Computed values

Mo(CH2CHCH2)Cp(CO)2 adsorbed on Mo(110) precovered with 4.6 NH per nm² (A = 1.75 nm²) was studied in r²SCAN+rVV10//rev-vdW-DF2 (remark: the same calculation in rev-vdW-DF2 missed its lab check on clean surfaces), where its energy of adsorption (negative = exothermic) equals -5.25 eV.
O⁻ production by DEA to gas-phase TaO(NH₂) with Ta(NH₂) as the neutral fragment was studied in r²SCAN-D4//ωB97X-D3(BJ) (remark: not checked against measurements), where its thermochemical onset at 0 K equals 6.66 eV.
Within r²SCAN+rVV10, scandium-doped wurtzite GaN (33.3% of cation sites) ((0001) film, equibiaxial strain +3%, one SQS realization, cell contents Ga₃₂Sc₁₆N₄₈) (remark: not checked against measurements) is found to have a unit-cell parameter a of 3.398 angstrom and a lattice parameter c of 5.010 angstrom.
Within r²SCAN+SOC + Boltzmann transport with a constant relaxation time, hexagonal Ru₇B₃ (space group P6₃mc) (cell and coordinates from the r²SCAN meta-GGA) (remark: the same calculation in r2SCAN missed its lab check on Hall coefficients for a constant mean free path) is found to have an ordinary Hall effect (OHE) coefficient in a weak a-axis magnetic field at 295 K (negative for electrons) of 4.86 ×10⁻¹⁰ m³/C, an ordinary Hall coefficient R_0 in the low-field limit (T = 295 K, H ∥ c, negative for electrons) of 8.62 ×10⁻¹⁰ m³/C and a low-field ordinary Hall constant at 295 K, averaged over field directions (positive if hole-like) of 6.11 ×10⁻¹⁰ m³/C.